WC gives LaYO3 (space group P3m1) (remark: doubtful) a hole effective mass mh* harmonically averaged over directions of 1.131 m_0.

PBEsol gives MgZn2S2Se (space group P3m1) a bulk modulus K of 66 GPa.

PBE gives GaAlAs2 (space group P3m1) a computed minimum direct energy gap of 1.000 eV.

LDA predicts that HgZn5Se2Te4 (space group P3m1) has a cell volume per atom of 26.5 A^3/atom.

PET-MAD-S 1.6 (machine-learned potential) predicts that ZrWTe8 (space group P422) (+2% biaxial strain in (110), no Poisson relaxation) has an E_strain of 5.578 meV per atom and an average in-plane normal stress (+ tensile, − compressive) of 1.349 GPa.

LDA predicts that a sheet of In3GaTe2Se2 (remark: doubtful) has an EA of 4.54 eV.

r2SCAN+D3(BJ) predicts that TaZrSe4 (space group P2/m) has a computed energy gap of 0.00 eV.

r2SCAN gives MnFeNi6 (space group P4/mmm) a net magnetization of 1.33 Bohr magnetons per atom.

PET-OMAD-S (machine-learned potential) gives wurtzite GaN (uniaxial [1-100] strain of -1.2%) a minimum optical phonon frequency ω_min at the Γ point (imaginary modes negative) of 131.6 1/cm.

PBEsol predicts that InAl3N4 (space group P3m1) (on the lattice of InGa3N4) (remark: without LO-TO splitting) has a highest-frequency Γ mode without LO–TO splitting of 752 1/cm.

revPBE gives PbGeSi14 (space group P-42m) (remark: doubtful: the gap is so narrow that the bands may be crossed or inverted) a computed minimum direct energy gap of 0.088 eV.

PET-OMAD-S (machine-learned potential) gives Ba3Sc2S6 (space group I4/mmm) (remark: without LO-TO splitting) a highest-frequency Γ mode without LO–TO splitting of 398 1/cm.

PBE+D3(BJ) predicts that ReSSe (space group P6_3mc) (at 3 GPa) has a volumetric change of -4.754 %.

PBE predicts that HfSi2N4 (space group Cc) (uniaxial [100] strain of -1.2%) has an effective mass of electrons of 0.49 m_0.

MACE-MPA-0 (machine-learned potential) predicts that Fe3Ni2 (space group Fmmm) ((001)-plane biaxial strain: -0.5%) has an E_strain of 0.538 meV per atom and an average in-plane normal stress (+ tensile, − compressive) of -1.500 GPa.

PBE gives H3AlO3 (space group P2_12_12_1) ((001)-plane biaxial strain: +2%) a distance from H to its farthest first-shell neighbor of 0.999 Å and a strain component in the direction normal to (001) of -0.372 %.